{"formula": "CuHf3 (110) surface", "sg": "P4/mmm, No. 123", "case": "11.0 Å film", "xc": "DFT-r2SCAN", "surface energy [J/m2]": 1.91}
{"formula": "Mo2Nb6Ta (100) surface", "sg": "C2/m, No. 12", "case": "4.9 Å film", "xc": "HSEsol", "remark": "doubtful: it includes the strain energy of another functional's geometry", "surface energy [J/m2]": 3.06}